DFT results

r²SCAN+rVV10 run on CoPd (#187), (11-20) facet, 6.6-Å-thick slab finished: D(E) averaged from about 0.2 eV below to about 0.2 eV above EF = 0.814 states/eV per atom, spin polarization near EF = -60.70 %, maximum site-projected spin moment = 2.324 μB
DFT-PBEsol run on Ba₃YHf₂O₉ (#164) finished: D(E) averaged from about 0.4 eV below to about 0.4 eV above EF = 0.699 states/eV per atom
DFT-r2SCAN run on Sc2Pd2Ge3 (P21/m), neutral Ge-on-Pd antisite, 28-atom cell finished: average displacement of first-nearest-neighbor atoms away from the defect site = 0.022 Å, maximum displacement of a host atom from its unrelaxed position = 0.297 Å
vdW-DF-cx run on AgP₂F₁₂ (#2), sheet, 2-layer (remark: doubtful: the average over energy may be far from the value at the Fermi level itself, and can even change the other way) finished: D(E) averaged from about 0.2 eV below to about 0.2 eV above EF = 0.381 states/eV per atom
DFT-r2SCAN run on KNaGe₂As₂, (11-20) film, approximately 8 Å thick, with Li on the outermost Na sites (remark: doubtful: the cells may differ in a second way, such as a distortion that only some of them made, so their differences needn't come from the stated change) finished: E_vac − E_CBM = 2.18 eV
DFT-HSE06 run on Co3Si (P63/mmc), Li substituting for Co, 1 in 18 finished: D(E) averaged from about 0.4 eV below to about 0.4 eV above EF = 0.373 states/eV per atom
MS-B86bl run on CuZrP2 (P4/nmm), (100) surface, 5.3 Å film finished: WF = 4.43 eV
PBEsol+DMFT run on Sc3Mn2IrGe3 (Amm2) finished: max. long-lived d moment (PM state) = 3.079 μB, instantaneous d-shell moment (maximum over sites) = 3.341 μB
DFT-r2SCAN run on In₅AlN₅As (#156), neutral oxygen at an interstitial site (Oᵢ), periodic cell with 36 atoms (remark: doubtful: a reported test of magnetic order or of stability may not show what is said of it) finished: maximum displacement of a host atom from its unrelaxed position = 1.656 Å
DFT-PBEsol run on PtCu₃Al (#160), neutral platinum antisite on the aluminum site (Pt_{Al}), 35-atom supercell, referenced to the pure elements (remark: doubtful) finished: ΔEf = -1.54 eV
DFT (LDA) run on TaNb₃C₂ (#31), (100) facet, 9.2-Å-thick slab finished: D(E) averaged from about 0.2 eV below to about 0.2 eV above EF = 0.573 states/eV per atom
DFT-HSE06 run on RhCu4Al5, (110) film, about 9 Å thick ({310} on the underlying cubic axes), with Ag for the outermost Cu finished: D(E) averaged from about 0.2 eV below to about 0.2 eV above EF = 0.264 states/eV per atom
SevenNet-l3i5 (machine-learned potential) run on Mg₂ScBiO₆ (#146), hafnium incorporated on the scandium sublattice (Hf_{Sc}), sublattice concentration 1/7 finished: ΔE_sub = -1.50 eV
r²SCAN+rVV10 run on Ru₃Ni (#187), gold incorporated on the nickel sublattice (Au_{Ni}), sublattice concentration 1/9 finished: ΔE_sub = 0.47 eV
BEEF-vdW run on Sc₂IrAl (#123), (110) facet, 7.0-Å-thick slab finished: WF = 4.20 eV
DFT-r2SCAN run on ZnHgAs₄ (#22) finished: volume = 23.7 Å³ per atom